Simulation summary

argutite (GeO2), Si_i by r2SCAN with HSE06 band edges (remark: a further charge may be stable; a lower state may be missing) => maximum stable charge state 4 e, lowest value of q among the stable charge states 0.00 e
Cr adatom on free-standing monolayer 2H-WSe2 by HSE06 => highest stable charge state 1 e, smallest stable q (signed) 0.00 e
monoclinic HfO2 (P21/c), S on O's site, on the 4e site with 3 Hf + 1 O neighbours at a mean 2.19 Å by HSE06 (remark: a further charge may be stable) => maximum stable charge state 6 e
1T-HfS2, As_i by DD-RSH-CAM (remark: a lower state may be missing; the guest may have taken a host atom's site; a further charge may be stable; this method missed its lab check) => maximum stable charge state 3 e
In4AsP3 (P-43m), Cr_i, an ordered alloy by r2SCAN+rVV10 with HSE06 band edges (remark: a lower state may be missing; a further charge may be stable; a charge may not be stable) => maximum stable charge state 2 e
ZrO2 (Pca21), Ce_Zr by r2SCAN with HSE06 band edges (remark: the carriers may be the host's own; a charge may not be stable; a further charge may be stable; not checked against measurements) => maximum stable charge state 2 e
ZnTe, Sn_Te by HSE06 => maximum stable charge state 1 e, lowest value of q among the stable charge states -2 e
2H-MoS2, Sn_S by HSE06 => maximum stable charge state 0.00 e, lowest value of q among the stable charge states -2 e
rutile MgF2, Sc_Mg by r2SCAN with HSE06 band edges (remark: this method missed its lab check) => maximum stable charge state 1 e, lowest value of q among the stable charge states 0.00 e
rhombohedral Sb2Te3 (R-3m), Ta_Sb by DD-RSH-CAM (remark: a charge may not be stable; a further charge may be stable; this method missed its lab check) => maximum stable charge state 2 e
alpha-SnO (P4/nmm), P_Sn by HSE06 (remark: this method missed its lab check) => maximum stable charge state 1 e, lowest value of q among the stable charge states 0.00 e
cubic BN, S_N by HSE06 (remark: a further charge may be stable; this method missed its lab check) => maximum stable charge state 1 e, lowest value of q among the stable charge states 0.00 e
cubic Y2O3, As_O by r2SCAN with HSE06 band edges (remark: a further charge may be stable; this method missed its lab check) => maximum stable charge state 5 e, lowest value of q among the stable charge states -1 e
rhombohedral InSe, P_Se, on the 3a site with 3 In neighbours at a mean 2.65 Å by r2SCAN+rVV10 with HSE06 band edges (remark: this method missed its lab check) => maximum stable charge state 0.00 e, lowest value of q among the stable charge states -1 e
beta-Ga2O3, Fe_i by HSE06 (remark: a lower state may be missing; a charge may not be stable; the carriers may be the host's own; a further charge may be stable; this method missed its lab check) => maximum stable charge state 4 e
Y3Al5O12 garnet, Si_Al, on the 24d site with 4 O neighbours at a mean 1.77 Å by HSE06 (remark: a further charge may be stable; this method missed its lab check) => maximum stable charge state 1 e, lowest value of q among the stable charge states 0.00 e